| compound | space group | theory | result |
|---|---|---|---|
| Er2Te5O13 | P-1 | r²SCAN+rVV10 | hole density of states mass 3.5 m_e; effective density of valence states at 300 K 1.7e+20 per cm³; distance to the next valence band 0.10 eV |
| copper trifluoride | #12 | r²SCAN+rVV10 | hole density of states mass 15 m_e; effective density of valence states at 300 K 1.5e+21 per cm³; distance to the next valence band of its spin 0.01 eV |
| zinc selenite | #12 | r²SCAN+rVV10 | hole density of states mass 3.2 m_e; effective density of valence states at 300 K 1.4e+20 per cm³; distance to the next valence band 0.54 eV |
| C16H14K2N6O5 | #5 | r²SCAN+rVV10 | hole density of states mass 11 m_e; effective density of valence states at 300 K 8.8e+20 per cm³; distance to the next valence band 0.02 eV |